HSE06 on r2SCAN geometries predicts that an O atom (neighbours Ga at 1.82 Å (which has 3 O), Zn at 1.86 Å (3 O), In at 2.24 Å (5 O); 2.65 Å from the defect) at an O vacancy holding one H (charge +1; as H on metal; the missing O was bonded to 2 Ga and 2 Zn; nearest metals Ga at 1.8 Å, Ga at 1.9 Å, Zn at 2.6 Å, Zn at 3.3 Å and Zn at 3.6 Å) in low-density a-InGaZnO4 (ρ = 5.24 g/cm³) (remark: such values missed their lab check; a learned potential made the glass) has a ¹⁷O C_Q of 5.87 MHz and a ηQ of 0.67.